DFT results

crystal, symmetry, method, remark, ΔE_mix vs. C2/m MgSn2O3 and C2/m MgGe2O3 [meV per atom]
ordered MgSn1.5Ge0.5O3, "Cm, No. 8", DFT (PBEsol), doubtful: the cell and its end members may not have kept one structure, -1.494
ordered MgSn0.5Ge1.5O3, "Cm, No. 8", r2SCANh, doubtful: it includes the strain energy of another functional's geometry, 16.04